First-principles data

compound & symmetry & system & method & result & measured \\
\hline
BaBiSbSe2 & P4/nmm & - & r2SCAN & crystallographic density D$_{x}$ 6.52 g cm⁻³; energy above the lowest-energy combination of other phases 176 meV/atom; cohesion energy 3.33 eV/atom; N(E$_{F}$) 0.36 per eV per atom & - \\
hexagonal La$_{2}$Mg$_{3}$Ge$_{3}$ & P-6m2 & spin polarization neglected & r2SCAN & ΔE$_{f}$ -0.61 eV/atom & - \\
orthorhombic GaCoSb2 & Cmcm & - & r2SCAN+rVV10 & ΔE$_{f}$ 0.21 eV/atom & - \\
orthorhombic zirconium dioxide & Pca2$_{1}$ & - & r2SCAN & crystallographic density D$_{x}$ 5.99 g cm⁻³; energy above the lowest-energy combination of other phases 17 meV/atom; cohesion energy 7.52 eV/atom & ZrO2 (P21/c): cohesive energy 7.59 eV per atom (atomization enthalpy at 298 K, from measured heats, thermochemical cycle); ZrO2 (monoclinic, P21/c): density 5.7 g/cm³ (given as specific gravity) \\